Q: What does ωB97M-V//ωB97X-D3(BJ) give for cleavage of the ZnBr–Cl bond in gas-phase ZnClBr (remark: not checked against measurements)?
A: The ΔE_diss(0 K) is 4.37 eV.

Task: estimate the DFT-LDA result for ZrO2 in the polar orthorhombic Pca2_1 phase ((001) film, 0% biaxial strain, single domain, axis 1 = long axis, axis 3 ∥ P (fluorite reference)) (remark: not checked against measurements).
Answer: stiffness coefficient C11 405 GPa, stiffness coefficient C22 394 GPa, stiffness coefficient C33 373 GPa, stiffness coefficient C23 133 GPa, stiffness coefficient C13 129 GPa and stiffness coefficient C12 167 GPa

Q: What does r2SCAN+rVV10 give for the reaction SiH2Cl2(g) → SiHCl2* + H* (dissociative adsorption) at two neighbouring atoms of a step's edge (bare Si and bare Si) on otherwise H-covered 4H-SiC(000-1) with bilayer steps (2.62 nm² cell)?
A: The bond distance of the new Si-Si bond in the product state is 2.41 angstrom and the H-Si internuclear distance across the new bond in the optimized product structure is 1.49 angstrom.

Q: What does HISS give for a Ge dangling bond back-bonded to three Ge atoms near the GeO2/Ge(001) interface (1.5 Å into the Ge from interface 2, total charge +1, reaction: Ge-H + H in a bond of the channel → bare Ge + H2) (remark: one path at one site in one model; the reactants have a lower arrangement; not checked against measurements)?
A: The IS energy vs. isolated DB⁰ + H2(g) + h⁺ at the Ge VBM is 0.26 eV.

Task: estimate the r2SCAN+rVV10 result for a C atom (bonded to 2 H and 2 C; C-C 1.52 Å) of gaseous butylphosphonic acid (BuPO3H2) (isolated molecule).
Answer: d(C–H) 1.10 angstrom

Q: What does transition-state theory on PBEsol give for one adsorbed Rh atom at an A-type step (square microfacet) of Rh(111) with an alternating Rh–Sb step edge (remark: the same calculation in r2SCAN+rVV10 missed its lab check on barriers; the adatom is metastable, as it's lower once it enters or rearranges the surface; the added element's arrangement is assumed; the prefactor is assumed, and may be tenfold off; only a scale, as the barrier is under 3 kT)?
A: The step-edge exchange rate per path for adatom descent at 25 °C is 1.6e+12 s⁻¹, the step-edge exchange rate per path for adatom descent at 100 °C is 1.7e+12 s⁻¹, the step-edge exchange rate per path for adatom descent at 250 °C is 1.7e+12 s⁻¹ and the step-edge exchange rate per path for adatom descent at 400 °C is 1.7e+12 s⁻¹.

Q: What does r2SCAN meta-GGA give for w-AlN:Sc with Sc at 50% of cation sites ((0001) layer under equibiaxial strain of +2%, one Al24Sc24N48 special quasi-random cell, domain-wall-free polarity inversion through the h-BN-like layered structure) (remark: the same calculation in r2SCAN+rVV10 missed its lab check; real films switch at far lower fields)?
A: The intrinsic switching field from the maximum slope of the energy path, forward is 5.1 MV/cm and the intrinsic switching field from the maximum slope of the energy path, backward is 4.8 MV/cm.

Q: What does B2GP-PLYP-D3(BJ)//ωB97X-D3(BJ) give for the gas-phase ion-pair formation e⁻ + In(MeCp)Me → InMe⁺ + MeCp⁻ + e⁻ (remark: not checked against measurements)?
A: The Eth (thermochemical, 0 K) is 6.86 eV.

Task: estimate the PBEsol (partly with r2SCAN force constants) + T-matrix and Boltzmann transport result for an As-for-Al substitution in corundum (Al2O3) (orientationally averaged, 1×10²⁰ cm⁻³ defects in the -2 charge state, As displaced from the lattice site on relaxation, without phonon–carrier scattering) (remark: the same calculation in r2SCAN missed its lab check on dopants that give free carriers; the defect's scattering is probably a little low).
Answer: reduction in lattice thermal conductivity at 300 K 35 % and defect contribution to the thermal resistivity at 300 K 15 m K/kW

Q: What does ωB97M-V//ωB97X-D3(BJ) give for the polar dissociation of an isolated TiCl2Br2 molecule to TiCl2Br⁺ and Br⁻ by electron impact (remark: not checked against measurements)?
A: The Eth (thermochemical, 0 K) is 8.71 eV.

Task: estimate the a mean-field microkinetic model on rev-vdW-DF2 (worse than guessing on published processes) result for thermal ALD of IrAl on Al/Ir-terminated IrAl(110) from Ir(acac)(CO)2, then Al(CH3CH(CH2)CH3)3 (doses: 10 Pa for 2 s then 100 Pa for 10 s, with 5 s purges, acac: acetylacetonate) (remark: this model missed its lab check; growth from the precursor alone may be false; the model has no sink for the precursor's carbon, so any that stays limits growth; no growth of IrAl, with solid Al2O3 favoured; that may be false, as this functional puts deposition too far uphill; not yet steady).
Answer: net Al deposition per ALD cycle at 200 °C 0.00 atoms/nm², net Ir deposition per ALD cycle at 200 °C 0.00 atoms/nm², net Al deposition per ALD cycle at 300 °C 0.051 atoms/nm² and net Ir deposition per ALD cycle at 300 °C 0.00 atoms/nm²

Q: What does ωB97M-V//r2SCAN+rVV10 give for SiMe2(NMe2)2 adsorbed on a free monolayer of h-BN (adsorbed as the whole molecule, 0.74 per square nanometre) (remark: not checked against measurements)?
A: The E_slab+ads − E_slab − E_ads,free is -0.60 eV.

Task: estimate the r2SCAN meta-GGA result for Hf3Si2 in P4/mbm (r2SCAN structure).
Answer: resistivity–mean free path product for transport along a, constant-λ approximation 17.0 ×10⁻¹⁶ Ω m², product of bulk resistivity and electron mean free path for current along c, with constant mean free path 11.6 ×10⁻¹⁶ Ω m² and constant-mean-free-path ρλ (harmonic mean over the three principal axes) 14.7 ×10⁻¹⁶ Ω m²

Q: What does r2SCAN+rVV10 give for an isolated slab with 8 metal-atom layers built from bulk ferroelectric Pca21 Hf0.5Zr0.5O2 in the (101) orientation (polar axis c, Hf and Zr in alternate planes, at -1.5% biaxial strain, bare, faces named by its polarization as cut) (remark: not checked against measurements; the film left that phase as it relaxed, and what it became depends on the search)?
A: The mean d(M–O_2c) at the P⁺ surface is 2.02 angstrom, the ⟨q_Bader⟩ of O_2c at the positive polar surface is -1.26 e, the mean d(M–O_3c) at the P⁺ surface is 2.10 angstrom and the ⟨q_Bader⟩ of O_3c at the positive polar surface is -1.31 e.

Q: What does ωB97X-D3(BJ) give for the product complex (PC) for the silylation Rh(CH2CHCH2)3(g) + SiH4(g) → Rh(CH2CHCH2)2(SiH3)(g) + CH3CHCH2(g) (multiplicity = 1)?
A: The ΔS(298 K, 1 bar) relative to separated reactants is -148.9 J/(mol K), the additional inter-reactant C–Si bond distance is 2.77 angstrom, the Mayer bond order for the additional inter-reactant C-Si bond is 0.15 and the Hirshfeld charge of the first reactant fragment is 0.14 e.

Q: What does transition-state theory on HSE06-D3(BJ)//r2SCAN+rVV10 give for pyrrole adsorbed on a-SiO2 (4.1 OH/nm²) (at a gas pressure of 10 Pa, in a 1.45 nm² simulation cell) (remark: not checked against measurements; one patch of a glass that a learned potential made; the reference surface relaxed to a lower form; the slab has a lower form)?
A: The log10 θ_mol,eq (fractional, non-reactive) at 250 °C is -3.6.